At the PBEsol level, the (0001) surface plane of Zr2Ta3Hg2C4 in P-3m1, #164 shows a surface energy of 0.93 J m-2.

According to r2SCAN, CoNi2Ga3 in P-3m1, #164 has a bulk modulus B_0 of 169 GPa.

According to r2SCAN+rVV10, the Ag interstitial in NaInSn2Se2S4 in C2/m, #12 (remark: may include the filling of a band) has a binding energy E_b of one inserted Ag atom of -0.40 eV.

According to r2SCAN, NaLiO in P63/mmc has a shear modulus G of 46 GPa and a Young's modulus of 111 GPa.

At the r2SCAN+rVV10 level, Hg2ZnS3 in Cmc21, #36 shows a bulk modulus B_0 of 68 GPa.

According to r2SCAN, against HSE06's band edges, the H interstitial in CaInI3 in Pnma, #62 has a donor level below the CBM of 2.21 eV, an acceptor transition level relative to the valence band maximum of 1.40 eV, a depth ΔE of the deepest defect level from the closer of E_c and E_v of 1.40 eV and a H⁺ interstitial formation energy at the valence band edge of 0.74 eV.

At the r2SCAN level, Zr2O2Te in P-3m1, #164 shows a shear modulus G of 26 GPa and a Young's modulus of 73 GPa.

At the r2SCAN level, ErIr2Al3 in P6/mmm, #191 shows an E_form of -0.97 eV atom⁻¹.

At the r2SCAN+rVV10 level, KSnAs in P-3m1, #164 (face: (0 0 1)) (remark: with most of the surface rearranged) shows an area fraction of {0001} facets in the Wulff shape of 15 %.

According to r2SCAN, Hf2TaW2C5 in P3m1, #156 has a net magnetic moment μ of 0.00 μB per atom.

At the HSE06 level, Hf2O(AsO4)2 in Cmce shows a calculated lowest direct bandgap of 6.15 eV and a calculated band gap with SOC of 6.14 eV.

According to r2SCANh, K15N16HO16F32 in Cm, #8 has a calculated E_g of 3.65 eV.

At the a fit to the RPA's screening (on r2SCAN's bands) level, Zn2(N3)N in Pna21, #33 shows a range-separation parameter of 1.34 Å⁻¹.

According to r2SCAN, Ni5Pt3 in P2/m, #10 has a shear modulus G of 96 GPa and a Young's modulus of 250 GPa.

According to r2SCAN+U, Ca10CoCr9O38(O2) in C2, #5 has an E_form of -2.34 eV atom⁻¹.

At the r2SCAN level, Ti3ON3 in I-43m shows a calculated E_g of 0.00 eV.

At the r2SCAN level, SrRhSn4 in Cmcm shows a volume of 25.0 Å^3/atom.

At the r2SCAN+U level, Mn6VSi11O30 in P-1, #2 shows a shear modulus G of 83 GPa and a Young's modulus of 209 GPa.

According to r2SCAN, the (010) surface of Hf3NiPt2 in Cmcm (no spin) has a surface energy of 1.79 J m-2.

According to r2SCAN, ordered Sc2Te0.5S2.5 in C2, #5 has a ρ of 3.43 g cm⁻³, a ΔE vs. competing phases of 79 meV/atom and an energy of cohesion of 5.31 eV atom⁻¹.

According to r2SCAN, the (31-1) surface plane of GdY17FeGa5O36 in Cm, #8 (remark: may be polar) has a surface energy of 1.32 J m-2.

At the PBEsol level, the (013) surface plane of WNiB in Pnma, #62 (spin-unpolarized) shows a workfunction of 4.91 eV.

At the r2SCAN level, the (0001) surface plane of Ge2(CN2)3 in R-3c, #167 shows a surface energy of 0.32 J m-2.

At the RPBE level, the (01-12) surface of Ag6Al10B in R3m (slab: large) shows a RPBE adsorption energy of H of -0.02 eV, a RPBE adsorption energy of N of -1.16 eV and a RPBE adsorption energy of H relative to that of N of 1.14 eV.

At the r2SCAN+rVV10 level, the (10-10) surface plane of Ru2ZnSn in P63/mmc, #194 shows a surface energy of 1.81 J m-2.

According to HSE06, GaAlSiS4 in I-4, #82 has a calculated E_g of 2.99 eV.

At the r2SCAN level, the (10-17) surface plane of Ti2CO in R-3m, #166 shows a workfunction of 3.33 eV.

According to r2SCANh, Y7MnSc4N12 in Cm, #8 has a maximum on-site magnetic moment of 3.67 Bohr magnetons, a μ_0M of 0.00 T and a lowest energy among non-FM spin configurations, referenced to FM of -6 meV per magnetic atom.

At the r2SCAN level, CaSn2Sb2 in R-3m shows an E_form of -0.45 eV atom⁻¹.

At the r2SCAN level, the (0001) surface plane of Hf2Hg3N in P-3m1, #164 shows a surface energy of 0.49 J m-2.

At the r2SCAN+rVV10 level, SrNb2Se4 in Pbcm, #57 shows a net magnetic moment μ of 0.00 μB per atom.

At the r2SCAN level, the (112) surface plane of Bi5CuMo4O20 in C2/c, #15 (on: cation) (remark: with the H2O split) shows an energy of adsorption of H2O at a metal or metalloid ion site of -1.24 eV.